DFT results

## Ru2Pt5AgAl7 (Cm), Ge substituting for Al (site 4 of 7), 1 in 21
r²SCAN+SOC results
remark: doubtful: the cells may differ in a second way, such as a distortion that only some of them made, so their differences needn't come from the stated change
DOS within ~0.4 eV of E$_F$: 0.564 states/eV per atom

## RbHS (No. 160), neutral S self-interstitial, 36-atom supercell
GGA-PBEsol results
max. displacement of host atoms: 1.201 Å

## Pd$_3$Ag (No. 194)
SOGGA results
volume per atom: 14.9 Å³/atom

## VRu2Zn (Immm)
LDA (VWN) results
DOS within ~0.4 eV of E$_F$: 0.832 states/eV per atom

## SrInB2O6 (R-3), neutral O interstitial, 40-atom cell
HISS results
DOS within ~0.4 eV of E$_F$: 0.326 states/eV per atom

## Ge5SiC2 (Pm)
HSE results
remark: doubtful: it includes the strain energy of another functional's geometry
ΔE$_f$: 0.57 eV per atom

## Fe$_{11}$Si$_5$ (No. 221), Sb dopant on a Si site (site 2 of 3), doped with 5% antimony
r²SCAN results
DOS within ~0.4 eV of E$_F$: 0.782 states/eV per atom
spin polarisation of the electronic states near the Fermi level: -29.75 %
net spin magnetic moment per cell: 79.63 μ_B
largest on-site spin moment: 2.752 μ_B

## Cd5ZnSe3Te3 (P3m1), neutral Te vacancy (site 1 of 3), 36-atom cell, from the pure elements
r²SCAN+D3(BJ) results
ΔE$_f$: 2.50 eV

## Sr$_2$Ca$_6$Ir(111) (No. 225), 6.5 Å thin film
HSE results
computed band-gap energy: 0.00 eV

## TaNb$_2$WP$_4$ (No. 25), neutral Nb vacancy (site 1 of 2), 32-atom supercell
GGA-PBEsol results
remark: doubtful: the average over energy may be far from the value at the Fermi level itself, and can even change the other way
DOS within ~0.4 eV of E$_F$: 0.341 states/eV per atom

## La$_3$Pt$_8$Zn (No. 8), neutral La vacancy (next to 1 La, 12 Pt and 3 Zn), vs. pure elements, 36 atoms/cell
r²SCAN results
ΔE$_f$: 2.25 eV

## CoNi$_3$(100) (No. 44), 7.3 Å thin film
HSE results
remark: doubtful: the run may have ended in a false, metastable or unconverged electronic or spin state
DOS within ~0.2 eV of E$_F$: 0.183 states/eV per atom
spin polarisation of the electronic states near the Fermi level: 39.95 %
largest on-site spin moment: 2.308 μ_B

## Y3PtGa3 (P-1), Zn substituting for Ga (next to 1 Ga and 3 Pt), 1 in 12
HSE12 results
DOS within ~0.4 eV of E$_F$: 0.401 states/eV per atom

## NaZnP (No. 194), neutral Kr interstitial, vs. pure elements, 24 atoms/cell
r²SCAN results
ΔE$_f$: 3.04 eV

## Hg$_3$Zn$_2$Te$_5$(100) (No. 5), 15.0 Å thin film
HSE results
electron affinity χ: 4.17 eV

## Na$_6$WP$_4$ (No. 186)
GAM results
computed largest spacing between adjacent energy levels near the Fermi level: 1.381 eV
computed energy separation between the highest filled and lowest empty states: 1.381 eV